Calculated properties

| Compound | Symmetry | Case | Theory | Remark | Result |
|---|---|---|---|---|---|
| amorphous Si3N4 with 4.3×10¹⁴ cm⁻² NH2 and 4.3×10¹⁴ cm⁻² NH | - | reaction N-H* + Ru(acac)3 → N-Ru(acac)2* + Hacac (Ru(acac)3 = tris(acetylacetonato)ruthenium), 2.33 nm² supercell, gas pressure 10 Pa | transition-state theory on r2SCAN+rVV10 | this method missed its lab check on sticking probabilities; its edge-sharing tetrahedra may be unusually reactive; one patch of a glass that a learned potential made; the slab has a lower form | Arrhenius parameter Ea for the rate constant from the adsorbed state at 250 °C 1.63 eV; log10 of the pre-exponential factor for the reaction from the adsorbed state in s⁻¹ at 250 °C 12.7; base-10 logarithm of the unimolecular rate constant from the adsorbed state in s⁻¹ at 250 °C -3.0; base-10 logarithm of the reverse rate coefficient in s⁻¹ at 250 °C 7.9; log10 of the fraction of impinging molecules that react at 250 °C -13.0 |
| zinc blende ZnO with Cd on 25% of the cation sites | - | stress-free, one quasi-random Zn36Cd12O48 cell | DFT-LDA | not checked against measurements | a lattice parameter 4.608 Å |
| the gas-phase dissociative electron attachment e⁻ + NbOCl2 → NbCl2 + O⁻ | - | - | PBE0-D3(BJ)//ωB97X-D3(BJ) | not checked against measurements | thermochemical threshold Eth(0 K) 5.75 eV |
| wurtzite gallium nitride | - | interstitial titanium, charge +1, spin 3/2, about C3v symmetry, nucleus: Ti with 6 N at 2.18 to 2.38 Å and 6 Ga at 2.34 to 2.56 Å, part of the defect and with the most spin | DD-PBE0 on HSE06 geometries | not checked against measurements; the ground state is unsure | e²qQ/h of ⁴⁷Ti 3.42 MHz |
| copper (Cu) | Fm-3m | uniaxial strain ⊥ (100), zero transverse strain | r2SCAN meta-GGA | past the first instability in r2SCAN | strain energy at 30% tensile strain 384.0 meV/atom; strain energy at 33% tensile strain 441.2 meV/atom; strain energy at 36% tensile strain 498.3 meV/atom; strain energy at 39% tensile strain 555.0 meV/atom; strain energy at 42% tensile strain 610.9 meV/atom |
| the reaction SiF2N(CH3)2* → SiFN(CH3)2* + F* on Si-terminated Mo3Si(110) | - | - | optB88-vdW//rev-vdW-DF2 | not checked against measurements | reaction energy for separately adsorbed reactants and products 0.47 eV |
| clean TiN(100) surface | - | reaction RuCp2 → C10H9Ru* + H* (by C-H scission, with the H going to the surface's N; RuCp2 = bis(cyclopentadienyl)ruthenium) at a full inhibitor layer of pyridine (bound by pyridine → C5H4N* + ½ H2; 4.5 per nm²), 1.78 nm² supercell, gas pressure 10 Pa | transition-state theory on r2SCAN+rVV10 | not checked against measurements; from a constrained structure, not a true saddle; with estimated vibrations | Arrhenius parameter Ea for the rate constant from the adsorbed state at 250 °C 3.86 eV; log10 of the pre-exponential factor for the reaction from the adsorbed state in s⁻¹ at 250 °C 12.8; base-10 logarithm of the unimolecular rate constant from the adsorbed state in s⁻¹ at 250 °C -24.4; log10 of the fraction of impinging molecules that react at 250 °C -35.7 |
| gas-phase dissociative ionization e⁻ + InMe(iPr) → In(iPr) + CH3⁺ + 2 e⁻ | - | - | r2SCAN-D4//ωB97X-D3(BJ) | not checked against measurements | thermochemical threshold Eth(0 K) 11.31 eV |
| reaction of adsorbed Al(CH3)2 with adsorbed TiCl4 to give adsorbed Al(CH3)2Cl and adsorbed TiCl3 on Al-terminated γ-TiAl(110) | - | - | r2SCAN+rVV10//rev-vdW-DF2 | the same calculation in rev-vdW-DF2 missed its lab check; the energy of spin polarization is rev-vdW-DF2's; only an estimate, as no saddle converged; the slab's lower magnetic state isn't used | activation energy relative to the separately adsorbed reactants 0.37 eV |
| intermediate of the gas-phase reaction Al(CH3CH(CH3)O)(CH3)2 + SiH(OSiH3)3 → Al(Si(OSiH3)3)(CH3)2 + CH3CH(CH3)OH | - | singlet, whose only reacting bonds are the old Al-O and the new H-O; second reactant: a molecular model of a hydride; surface modeled: silica | ωB97M-V//ωB97X-D3(BJ) | not checked against measurements | H_rel (298 K, separated reactants as zero) 71.8 kJ/mol |
| wurtzite AlN co-doped with Zn (4.17% of cation sites) and Hf (4.17% of cation sites) | - | no applied stress, one SQS realization with cell contents Al44Zn2Hf2N48 | r2SCAN meta-GGA | the same calculation in r2SCAN+rVV10 missed its lab check | ε∞,⊥ 4.37; ε∞ (E ∥ c) 4.59 |
| InGaZnO4 in the amorphous state | - | O atom (of a hydroxyl; neighbours Ga at 1.92 Å (which has 4 O), In at 2.21 Å (6 O), Zn at 2.29 Å (5 O); H at 0.982 Å; 0.98 Å from the defect) at interstitial H (charge +1; as a hydroxyl; nearest metals Zn at 2.2 Å, Ga at 2.3 Å, In at 2.4 Å, In at 2.6 Å and Zn at 2.7 Å) | LAK with a full core hole on r2SCAN geometries | such values missed their lab check; a learned potential made the glass | O K-edge absorption onset shift relative to the same atom without the defect 2.26 eV; centre-of-gravity shift of the O K-edge absorption spectrum with respect to the same atom in the defect-free cell 0.92 eV |